(CH3)2NNH2 on Ru(0001) precovered with C7H11 (2,4-dimethylpentadienyl) at 1.3 per nm², 1.59 nm² cell, dmpd: 2,4-dimethylpentadienyl by rev-vdW-DF2 → net Bader charge on the adsorbate 0.11 e, work function change on adsorption -0.61 eV, highest harmonic wavenumber of the adsorbate 3305 cm-1
a-Al2O3 on a-SiO2, O atom (bonded to 3 Al at 1.75 to 2.00 Å; 2.4 Å from the defect's centre; 3.0 Å into the amorphous Al2O3 from the interface) at an O vacancy with added 2 H (charge +4; 1.4 Å into the amorphous Al2O3 from the interface) in a stack by r²SCAN ΔSCF on HSE06 geometries (remark: atoms' shifts narrowly missed their lab check; one small model of the interface; includes a wider rearrangement of the stack; an unsure alignment; the passivant doesn't stay bonded at the defect) → core-level O 1s binding-energy shift (relative to the same atom without the defect) 2.19 eV
atomic Cl adsorbed on Si-terminated Mo3Si(110) precovered with 5.9 Si per nm², 1.35 nm² cell by RPBE//rev-vdW-DF2 (remark: the same calculation in rev-vdW-DF2 missed its lab check on clean surfaces) → adsorption energy (negative if bound) -2.60 eV, change in adsorption energy from the clean surface (positive if weaker) 0.27 eV
diamond-cubic germanium, (H_{i}–Si_{Ge}) defect complex, net spin moment: 0 μB for charge +1, 1 μB for charge 0 by DD-r²SCAN (remark: one charge is never the lowest (negative U)) → mass-weighted displacement ΔQ between the charge states (+1/0) 1.07 amu^½ Å, largest displacement of an atom between the charge states (+1/0) 0.05 Å
InGaZnO4:Pb (R3m, 25% substitution on the Zn site, [Pb] = 3.1×10²¹ cm⁻³), crystalline, separate Ga and Zn layers, periodic dopants (q = 0, site sym. m), undoped r2SCAN cell, w/o SOC by HSE06 on r²SCAN geometries (remark: not checked against measurements) → calculated band gap of the undoped host 2.996 eV
cubic gallium(III) antimonide (F-43m), under [100] uniaxial tensile stress by r²SCAN → distance between the Ga-Sb neighbours that the load stretches most (at 12.5% tensile strain) 2.725 Å, distance between the Ga-Sb neighbours that the load stretches most (at 15% tensile strain) 2.742 Å, distance between the Ga-Sb neighbours that the load stretches most (at 17.5% tensile strain) 2.762 Å, distance between the Ga-Sb neighbours that the load stretches most (at 20% tensile strain) 2.782 Å, distance between the Ga-Sb neighbours that the load stretches most (at 22.5% tensile strain) 2.800 Å, distance between the Ga-Sb neighbours that the load stretches most (at 25% tensile strain) 2.818 Å
bond scission in CH3CH2CH2CH2* yielding CH3CH2CH2CH* + H* on Si-terminated HfSi(210) (axes chosen so that b < c < a) by RPBE//rev-vdW-DF2 (remark: not checked against measurements) → reaction energy (each species adsorbed separately) -0.19 eV
HfAl2O5 glass, reaction Al-O + H2 → Al-H + H-O of one molecule with one Al-O bond, averaged over 3 representative bonds by rev-vdW-DF2 on r²SCAN+rVV10 geometries (remark: the same calculation in r2SCAN+rVV10 missed its lab check on reaction energies; a learned potential made the glass; the search is unsure in glasses with a metal; many such bonds gave no path; at some sites the attacked bond doesn't fully break) → reaction energy (from the free gas and the empty glass, negative if favourable) 1.86 eV
a (001) superlattice of anatase TiO2 and SiO2, 2 and 1 cation planes in turn, stress-free, space group C2/c, the ideal anatase cell's axes a ≤ b, single domain at 0 K and fixed strain by GGA-PBEsol (remark: the same calculation in r2SCAN+rVV10 missed its lab check) → lowest principal static permittivity 13.0, middle principal static permittivity 19.3, highest principal static permittivity 19.6
amorphous SiO2 with 4.1 OH per nm², etch step (*O)Si(OH)3 + H2O(g) + H2O(g) → *OH + H2O(g) + Si(OH)4(g) (H2O breaking the last Si-O back bond, with a second H2O as the proton's relay; once the site has reacted with 1 H2O), at a site where one Si atom starts bonded to O at 1.61, O at 1.62, O at 1.63, O at 1.64 Å, 1.45 nm² cell by rev-vdW-DF2//r²SCAN+rVV10 (remark: r2SCAN+rVV10 missed its lab check on barriers; a higher saddle may lie on the way; one patch of a glass that a learned potential made; one site of one small amorphous model; the surface is metastable, as it has a lower form) → activation barrier (from the adsorbed state) 1.76 eV, transition-state energy (relative to the separated reactants) 0.49 eV, reverse barrier (from the adsorbed products) 1.42 eV, overall barrier (largest rise from any state to a later one, desorption included) 1.96 eV
initially bare cubic TaN(100), then modified (added O: 5.2 per nm²), recoil ejection of O from the surface, outermost surface O, 2-fold coordinated to Ta, kicked straight out along the normal, lateral cell area 0.77 nm², 0 K by r²SCAN molecular dynamics (remark: not checked against measurements; r2SCAN probably overstates the slab's magnetism) → threshold recoil energy 8.62 eV, ratio of the threshold recoil energy to the frozen-atom removal energy 1.07
amorphous In-Ga-Zn oxide (In:Ga:Zn = 1:1:4), Zn atom (bonded to 4 O; 3.68 Å from the defect) (the lower in coupling of 2 such) at interstitial H (charge +1; as a hydroxyl; nearest metals Zn at 2.4 Å, Zn at 2.5 Å, Zn at 2.5 Å, Zn at 2.7 Å and In at 3.2 Å) by LAK on r²SCAN geometries (remark: such values missed their lab check; a learned potential made the glass; the sign means little, as η is near 1) → quadrupole coupling C_Q of ⁶⁷Zn 14.7 MHz